MgHg₄O₅ (R3m) | DFT-PBE | mean atomic volume 17.0 Å³/atom